At the RPBE//r2SCAN+rVV10 level, the reaction O-H* + MoOCl4 → O-MoOCl3* + HCl (first ligand exchange) on m-HfO2(-111) surface with mixed hydroxylation, 2.3 bridging and 2.3 terminal OH per nm² (surface cell area 1.31 nm²) (remark: r2SCAN+rVV10 missed its lab check on barriers; a lower path may exist) shows an activation barrier relative to the adsorbed state of 0.62 eV, a transition state energy with respect to the isolated reactants of 0.63 eV and a reverse barrier from the adsorbed products of 0.59 eV.
According to ωB97M-V//r2SCAN+rVV10, the etch step (*Si)3SiF + H2O(g) + H2O(g) → (*Si)3Si(OH) + HF(g) + H2O(g) (H2O replacing F, with a second H2O as the proton's relay) on Si(111) capped by a monolayer of F, one on each topmost Si (surface unit cell of 1.15 nm²) (remark: r2SCAN+rVV10 missed its lab check on barriers) has an activation barrier relative to the adsorbed state of 0.32 eV, a TS energy relative to separated reactants of -0.41 eV, a reverse barrier from the adsorbed products of 0.20 eV and an overall energy barrier, desorption included (largest energy rise from any state to any later state) of 0.99 eV.
According to r2SCAN+rVV10, the etch step (*O)2SiF2 + HF(g) → (*O)SiF3 + *OH (HF breaking the Si-O back bond) on α-quartz SiO2(0001) surface with 9.7 F atoms/nm² (1.44 nm² supercell) (remark: this method missed its lab check on barriers) has an activation barrier relative to the adsorbed reactants of 1.15 eV, a barrier height relative to the separated reactants of 0.83 eV and a reverse barrier of 0.94 eV.
At the ωB97M-V//r2SCAN+rVV10 level, the reaction N-H* + N-Hf(NEtMe)3* → (N)2Hf(NEtMe)2* + HNEtMe (later ligand exchange; following N-H* + Hf(NEtMe)4 → N-Hf(NEtMe)3* + HNEtMe; the grafted Hf is bonded to one NH and one NH2 of the surface) on β-Si3N4(0001) bearing 6.0 NH2 groups and 6.0 NH groups per nm² (surface cell area 1.50 nm²) (remark: r2SCAN+rVV10 missed its lab check on barriers) shows an Ea of 0.70 eV and a reverse barrier from the adsorbed products of 0.80 eV.
At the rev-vdW-DF2//r2SCAN+rVV10 level, the reaction Ge-H* + Hf(NMe2)4 → Ge-Hf(NMe2)3* + HNMe2 (Hf(NMe2)4 = tetrakis(dimethylamido)hafnium) on Si0.5Ge0.5(100)-(2×1), with one H on each dimer atom (1.22 nm² cell) (remark: r2SCAN+rVV10 missed its lab check on barriers; one random arrangement of the alloy) shows an activation energy from the adsorbed state of 0.25 eV and a TS energy relative to separated reactants of -0.38 eV.
At the HSE06-D3(BJ)//r2SCAN+rVV10 level, the reaction InMe3 → InMe2* + Me* (InMe3 = trimethylindium) on amorphous Al2O3 with 7.2 OH per nm² (1.11 nm² cell) (remark: r2SCAN+rVV10 missed its lab check on barriers; includes a surface proton's move; one patch of a glass that a learned potential made; the slab has a lower form) shows an activation energy from the adsorbed state of 0.44 eV.
According to r2SCAN+rVV10, the etch step (*Ge)(*GeH)GeF2 + HF(g) + H2O(g) → (*Ge)GeF3 + *GeH2 + H2O(g) (HF breaking the Ge-Ge chain bond, with H2O as the proton's relay; once the site has reacted with 1 HF) on H-Ge(110) surface with each top Ge atom singly terminated (1.36 nm² supercell) (remark: this method missed its lab check on barriers) has an activation barrier relative to the adsorbed reactants of 1.58 eV, a barrier height relative to the separated reactants of 0.60 eV and a reverse barrier from the adsorbed products of 0.86 eV.
According to rev-vdW-DF2//r2SCAN+rVV10, the reaction O-H* + MoO2Cl2 → O-MoOCl2(OH)* on hydroxylated m-ZrO2(-111) slab carrying 4.5 bridging OH per nm² (1.33 nm² surface unit cell) (remark: r2SCAN+rVV10 missed its lab check on barriers; includes a rearrangement of the surface) has an activation energy from the adsorbed state of 1.11 eV.
According to r2SCAN+rVV10, the reaction Zr(NMe2)4 → C8H23N4Zr* + H* (by C-H scission; Zr(NMe2)4 = tetrakis(dimethylamido)zirconium) at a full inhibitor layer of bis(dimethylamino)dimethylsilane (bound by SiMe2(NMe2)2 → SiC4H12N* + C2H6N*; 1.3 per nm²), less one molecule per cell, on clean W(110) surface (1.48 nm² surface unit cell) (remark: not checked against measurements; its electronic state is in doubt) has an activation energy from the adsorbed state of 0.37 eV.